First-principles data

[r2SCAN] Na₂ZnGeO₄ (Pc, No. 7): bulk modulus = 78 GPa
[r²SCAN+rVV10] wurtzite mercury(II) selenide: bulk modulus = 53 GPa [measured: HgSe (zincblende, F-43m): bulk modulus = 50 GPa]
[r²SCAN+U] La₂ZnNiO₆ (R3̄, No. 148): bulk modulus = 175 GPa
[r2SCAN] PrCuAl3 (I4mm): bulk modulus = 89 GPa
[r2SCAN] Ca3MgTe4 (Cmmm): bulk modulus = 42 GPa
[r²SCAN+U] Ni2Mn3O8 (C2/m): bulk modulus = 157 GPa
[r2SCAN] HgBeSe₂ (I4̄2d, No. 122): bulk modulus = 63 GPa
[r²SCAN+U] perovskite rubidium trifluoromanganate (Pm3̄m, No. 221): bulk modulus = 69 GPa [measured: bulk modulus = 67.5 GPa (perovskite, 300 K, adiabatic, ultrasonic pulse)]
[r2SCAN] PbCu₂Se₂S (Cmc2₁, No. 36): bulk modulus = 58 GPa
[r2SCAN] CaBeO₂ (I4̄2d, No. 122): bulk modulus = 137 GPa
[r2SCAN] SrCoSi₃ (I4mm, No. 107): bulk modulus = 103 GPa
[r2SCAN] BaLaF₅ (C2/c, No. 15): bulk modulus = 65 GPa